First-principles data

TiSi₂ (titanium disilicide) (Cmcm), Zn in solid solution, chemical potentials bounded by the elemental phases or spontaneous vacancy formation, competing compounds not considered / RPBE on r²SCAN geometries (remark: the same calculation in r2SCAN missed its lab check) / equilibrium Ea for Si-vacancy-assisted diffusion from the ground-state site, Ti-rich 0.86 eV / Si-rich equilibrium activation enthalpy of diffusion via V_Si, with its most stable site as the zero of energy 1.54 eV
TiSi (titanium monosilicide) (Pnma), Al in solid solution, chemical potentials bounded by the elemental phases or spontaneous vacancy formation, competing compounds not considered / optB86b-vdW on r²SCAN geometries (remark: the same calculation in r2SCAN missed its lab check) / equilibrium Ea for Si-vacancy-assisted diffusion from the ground-state site, Ti-rich 4.08 eV / Si-rich equilibrium activation enthalpy of diffusion via V_Si, with its most stable site as the zero of energy 5.63 eV
NiSi (nickel monosilicide) (Pnma), Ca in solid solution, chemical potentials bounded by the elemental phases or spontaneous vacancy formation, competing compounds not considered / PBEsol on r²SCAN geometries (remark: the same calculation in r2SCAN missed its lab check; this route is in doubt) / equilibrium Ea for Si-vacancy-assisted diffusion from the ground-state site, Ni-rich 1.64 eV / Si-rich equilibrium activation enthalpy of diffusion via V_Si, with its most stable site as the zero of energy 2.82 eV